Computed values

Q: What does PET-OMat-S (machine-learned potential) give for BVSi₂ [No. 160]?
A: The volume is 12 Å³/atom.

Q: What does r2SCAN meta-GGA give for ZnCd₃Mg₂Te₆ [No. 21] (+0.5% [100] uniaxial strain)?
A: The volume is 34 Å³/atom.

Task: estimate the MACE-MPA-0 (machine-learned potential) result for AlTiSc₂O₆ [No. 123].
Answer: lowest optical phonon at the zone centre (negative if imaginary) -233.0 cm⁻¹

Q: What does LAK give for AlGaInP₃ [No. 156] (under biaxial strain of -1% in the (101̄0) plane)?
A: The computed smallest direct gap is 1.882 eV.

Task: estimate the DFT (PBE) result for Ti₂PbSrO₆ [No. 123] (P4/mmm configuration, 33% heteroatomic pairs).
Answer: computed band gap 1.9 eV
In experiments on Pb0.5Sr0.5TiO3 (alloy), the optical gap is 3.55 eV (film).

Task: estimate the GLLB-SC result for chlorargyrite (AgCl) (under biaxial strain of -1% in the (111) plane).
Answer: computed smallest direct gap 4.123 eV
Measurements on unstrained AgCl (Fm-3m) find a smallest direct gap of 5.15 eV (single crystal, direct transition at zone centre).

Q: What does PBE+D3(BJ) give for ordered Hf₀.₅Zr₀.₅I₄ [No. 3]?
A: The volume is 40 Å³/atom.

Q: What does vdW-DF-cx give for wurtzite InN [P63mc] (+3% uniaxial strain along [0001], other dimensions held)?
A: The lowest optical phonon at the zone centre (negative if imaginary) is 80.99 cm⁻¹.

Q: What does DFT (PBE) give for ordered CdSn₀.₅Ge₀.₅O₃ [No. 146]?
A: The lattice constant a is 5.483 Å, the lattice constant c is 13.68 Å, the density is 7.163 g/cm³, the mean distance to the nearest neighbour is 2.014 Å, the shortest distance from Ge to its first shell of neighbours is 1.925 Å and the longest distance from Ge to its first shell of neighbours is 1.969 Å.

Q: What does DFT (PBE) give for NiMn₂ [No. 139] (remark: not the ground state; without LO-TO splitting)?
A: The highest zone-center phonon is 288 cm-1.

Task: estimate the PBE+U result for CdFeTi2O6 [Pmc21].
Answer: volume 11 Å³/atom

Q: What does DFT-LDA give for SrO₂ [No. 139] (with the lattice vectors of BaO₂)?
A: The mean electronic relative permittivity is 3.278, the long-wavelength refractive index (mean over directions) is 1.810 and the birefringence (extraordinary less ordinary index) is 0.086.

Task: estimate the DFT (PBEsol) result for a sheet of MoTeSe (remark: doubtful).
Answer: electron affinity 4.8 eV

Q: What does DFT (PBEsol) give for ordered Mg₀.₅Hg₀.₅Se [No. 156] (-0.75% [11̄00] uniaxial strain)?
A: The energy relative to the unstrained cell is 0.199 meV/atom and the uniaxial stress, positive in tension is -0.295 GPa.

Task: estimate the DFT (PBE) result for PdCo₃Fe₄ [No. 65] (with the lattice vectors of Fe₄Co₃Ni).
Answer: mean distance to the nearest neighbour 2.433 Å and mean distance from the Pd site to its 14 nearest neighbours 2.671 Å

Task: estimate the DFT (PBEsol) result for Ti₂BiNaO₆ [No. 99] (remark: doubtful: it relaxed to a cell whose proportions differ from the given one's by over 8%).
Answer: hole mass (harmonic mean over directions) 1.539 m_e